Calculated properties

Calculations on the gas-phase reaction Ru(CH2CHCHCH2)(PhEt) → Ru(PhEt) + CH2CHCHCH2 (PhEt: ethylbenzene) with PBE0-D3(BJ) (remark: not checked against measurements) yield a 298 K enthalpy of reaction of 348.3 kJ/mol and an entropy of reaction at 298 K and 1 bar of 212 J/(mol K).
With ωB97X-D3(BJ), we obtain for the transition state of the gas-phase oxidative addition Mo(CH2CHCH2)Cp(CO) + CH3OH → MoH(CH2CHCH2)(CH3O)Cp(CO) (on the singlet surface) an imaginary-mode wavenumber (magnitude) of 1046 cm-1, a length of the extra carbon-hydrogen bond connecting the two reaction partners of 1.82 Å, a Mayer bond order of the additional C–H bond between the two reactants of 0.13 and a net charge of the first reactant fragment from Hirshfeld population analysis of 0.21 e.